Substitutional C on the B site in BFeNi in Pnma, orthorhombic (1 of 8 replaced) was studied in OFR2, where its D(E) averaged from about 0.4 eV below to about 0.4 eV above EF equals 0.550 states/eV per atom, its degree of spin polarisation around EF equals -45.43 %, its total magnetization of the cell equals 20.42 μ_B and its largest single-site spin moment (m_max) equals 2.427 μ_B.
Within HSE06, a neutral vacant Sc site in OSc3 in P6322, hexagonal (24-atom simulation cell) is found to have a D(E) averaged from about 0.4 eV below to about 0.4 eV above EF of 0.786 states/eV per atom.
D1a Ni4W was studied in GGA-PBEsol, where its D(E) averaged from about 0.4 eV below to about 0.4 eV above EF equals 1.006 states/eV per atom.
Substitutional N on the C site (site 4 of 8) in ordered Hf0.625Ti0.375C in Cm, monoclinic (1 of 24 replaced) was studied in HISS, where its D(E) averaged from about 0.4 eV below to about 0.4 eV above EF equals 0.085 states/eV per atom.